First-principles data

At the r2SCAN level, Sn_Ge (q = 0) in Sn3Ge (tin germanide) in No. 115 ((001)-oriented, in-plane biaxial strain of -1.6%, supercell size 32 atoms) shows an electronic DOS in a window of about ±0.4 eV centered on the Fermi energy of 0.067 states/eV per atom.